formula, symmetry, system, functional, remark, result
monoclinic CuBa5, #8, -, DFT (r2SCAN), -, magnetic moment 0.14 μ_B/atom
monoclinic Ga9Pd3Sr, #12, -, DFT (r2SCAN), -, width of the hyperbolic region 0.00 eV; average interband ε₂ between 800 and 2500 nm 65
Na2PbHf2Te6, C2/m, -, r2SCAN+rVV10, -, mean Bader basin volume V_Bader of Na 10.1 Å^3; mean Bader basin volume V_Bader of Pb 26.3 Å^3; mean Bader basin volume V_Bader of Hf 15.2 Å^3; mean Bader basin volume V_Bader of Te 45.3 Å^3
orthorhombic Ga5Ir6Mg, #65, -, DFT (r2SCAN), -, density of states at the Fermi level 0.12 per eV per atom
trigonal VCeSbO6, #163, 121Sb Mössbauer spectroscopy, DFT (r2SCAN), -, Sb isomer shift relative to InSb 7.69 mm/s; signed quadrupole coupling constant (QCC) of Sb -1.40 mm/s; antimony electric field gradient (V_zz) 3.19 ×10²¹ V/m²; asymmetry parameter of the electric field gradient at Sb 0.00
KAsClF3, P-1, -, DFT (r2SCAN), -, mean Bader basin volume V_Bader of K 20.1 Å^3; mean Bader basin volume V_Bader of As 14.9 Å^3; mean Bader basin volume V_Bader of Cl 33.1 Å^3; mean Bader basin volume V_Bader of F 15.3 Å^3
monoclinic SnGa2Ca8, #12, -, DFT (r2SCAN), "metallic, and in good metals electrons carry most of the heat", B/G 1.63; longitudinal sound velocity 4.23 km s⁻¹; v_t 2.46 km s⁻¹; average speed of sound 2.73 km s⁻¹; Θ_D 257 K; minimum lattice thermal conductivity κ_min 0.51 W/(m K)
orthorhombic Ga2Rh3La2, #63, -, DFT (r2SCAN), -, number of electrons in occupied 4s states per Ga atom 1.1; E_F-referenced center of mass of the occupied Ga 4s partial DOS -6.70 eV; number of electrons in occupied 4p states per Ga atom 2.0; E_F-referenced center of mass of the occupied Ga 4p partial DOS -2.99 eV
triclinic SnZnP2O7, #2, -, DFT (r2SCAN), -, electron DOS effective mass 1.1 m0; CB effective density of states at 300 K 3e+19 cm⁻³; energy separation between the two lowest conduction bands 0.56 eV; hole effective mass m_h* 6.5 m0; hole DOS effective mass 9.5 m0; hole effective density of states (Nv) at 300 K 7.3e+20 cm⁻³
Au4Ga2Bi3, C2/m, -, DFT (r2SCAN), -, elastic shear modulus 15.8 GPa; Young modulus 44.1 GPa; Poisson ratio (ν) 0.39; crystallographic density D_x 12.7 g/cm^3; bulk modulus under hydrostatic loading 67.6 GPa; universal anisotropy index (5G_V/G_R + K_V/K_R − 6) 4.4
MgNb2V2O8, C2, -, r2SCAN+U, -, enthalpy of formation -2.74 eV atom⁻¹
tetragonal Rh2TaTi3, #123, -, DFT (r2SCAN), -, unscreened intraband plasma energy 4.33 eV; minimum Drude plasma frequency over polarization directions 2.37 eV; energy of the lowest plasmon mode 12.48 eV; plasmonic quality factor −ε_1/ε_2 at 633 nm 0.05; solar absorptance of an opaque sample 39 %; visible transmittance T_vis at a film thickness of 10 nm 25 %
cubic Ni4Ca3Ge4, #217, -, DFT (r2SCAN), -, bulk modulus 96 GPa
Li2CuRuF8, Cmmm, -, r2SCAN shifted to the HSE06 gap, -, long-wavelength index of refraction 1.65; high-frequency dielectric constant 2.73; index of refraction at 589 nm 1.70; Δn (long-wavelength limit) 0.164; optical anisotropy Δn (589 nm) 0.222; ν_d 16
hexagonal SnZr4C3, #194, -, DFT (r2SCAN), -, absorptive part of the interband relative permittivity at 3 eV 12; absorptive part of the interband relative permittivity at 5 eV 10
monoclinic Ag8BaS5, #11, -, DFT (r2SCAN), -, energy separation ΔE to the next valence band 0.20 eV